First-principles data

With TASK, we obtain for O interstitial near the amorphous HfO₂/amorphous In₂O₃ interface (a-In₂O₃ side, 2.3 Å from interface 2, nearest neighbors 1 In and 1 O (q = +2), 3 In (q = -2)) (remark: one site in one model; the glass itself may hold the carrier; not converged with the cell's size; the same calculation in HSE06 missed its lab check) a transition level above valence band of amorphous In2O3 (+2/+1) of 0.35 eV and a transition level above valence band of amorphous In2O3 (+1/0) of 0.61 eV.